Simulation summary

shorted FeCAP made of (001)-oriented Pca21 HfO₂ and Mo(110) electrodes, 8 cation planes thick, bcc Mo strained to fit the film, abrupt single-domain model, polarization counted from cubic fluorite, polarized from bottom to top, with one O moved from the film's outermost layer into the electrode at the top interface, one per 79 Å², neutral cell, planes counted from the interface that the polarization points away from
functional: r2SCAN+rVV10
remark: not checked against measurements
plane-resolved DOS at E = EF in cation plane no. 7: 0.010 per eV per cation
plane-resolved DOS at E = EF in cation plane no. 8: 0.20 per eV per cation